DFT results

formula; symmetry; system; theory; remark; electron affinity χ [eV]; measured
ordered Sn0.8Ge0.2Te; I4; (1 0 0) slab, 4.9 Å film; r²SCAN; -; 3.9; -
CsHg2GaTe4; I222; (0 0 1) slab, 4.7 Å film; HSEsol; -; 2.9; -
gamma-TeO2; P212121; (100) surface, 6.4 Å film; r²SCAN; -; 3.7; -
Ag2PbMnCl6; R-3; (11-20) slab, 13.3 Å film; r²SCAN; -; 3.5; -
BeZnTe2; I-42d; (1 1 0) slab, 8.3 Å film; HSE06; -; 3.0; -
RbSr2TaO5; Immm; (0 1 0) slab, 12.5 Å film; r2SCAN+rVV10; -; 2.7; -
bismuth(III) telluride; -; 2D sheet; r2SCAN+D3(BJ); -; 4.2; -
SnTeS4; P2/m; sheet, 4 layers; HSE06+D3; -; 4.9; -
ordered PtS0.5Se1.5; -; 2D sheet; WC; doubtful; 4.5; -
Li5ReN4; Pmmn; (010) surface, 6.7 Å film; HSE06; -; 1.3; -
Ti2VO6; Pnnm; (1 0 0) slab, 4.7 Å film; HSE12s; doubtful: this k-mesh is coarse for a metal; 4.9; -
SiSTe; P21/c; 2D sheet, 1 layer; r2SCAN+D3(BJ); -; 3.5; -
Mg2CdZnS4; Cm; (010) surface, 9.9 Å film; LDA; -; 4.1; -
ordered Si0.5Ge0.25Sn0.25; Fmm2; (0 1 0) slab, 14.5 Å film, hydrogen-capped; EV93; -; 3.4; -
ordered Mg0.5Hg0.5S; Cm; (0 1 0) slab, 6.2 Å film; SCAN+rVV10; -; 4.0; -
Cu2ZrSSeTe; C2/m; (0 0 1) slab, 7.0 Å film; HSEsol; -; 3.7; -
Cs2Rb2HgBi2; R-3m; (11-20) slab, 15.9 Å film; r2SCAN+D3(BJ)-ATM; -; 2.2; -
HfSTe; P3m1; 2D sheet, 3 layers; r²SCAN; -; 4.7; -
Tl2ReCl2Br4; C2/m; (1 1 0) slab, 5.7 Å film; HSE06; not the ground state; 4.2; -
NaCaCoH6; F-43m; (110) surface, 9.8 Å film; PBEsol; -; 2.9; -
ScBiSb2Se6; Cm; 2D sheet, 1 layer; HISS; doubtful; 4.3; -
CaCu2S2; P-3m1; (11-20) surface, 15.4 Å film; EV93; -; 2.2; -
chromium(III) iodide; -; 2D sheet; HISS; -; 4.5; -
Sr4PbSe5; I4/m; (1 0 0) slab, 19.6 Å film; HSE06; -; 2.1; -
zinc blende beryllia; -; (1 1 0) slab, 13.4 Å film; rMGGAC; -; 0.8; BeO (P63mc): electron affinity 1.5 eV
YWN3; C2/m; (0 1 0) slab, 5.3 Å film; r²SCAN; -; 4.4; -
KTlO2; R-3m; (11-20) slab, 5.2 Å film; PBEsol; -; 3.2; -
Sb2SeTe2; P-1; sheet, 2 layers; LAK; -; 4.2; -
InTaO4; Cmmm; (100) surface, 13.5 Å film; HISS; -; 5.7; -
arsenic tritelluride; -; 2D sheet; HISS; -; 4.2; -
Ga2Al3As3Sb2; Imm2; (1 0 0) slab, 6.2 Å film; HSE06; -; 4.7; -
Ba2MgB2S6; C2/m; (1 0 0) slab, 9.9 Å film; PBEsol; -; 2.6; -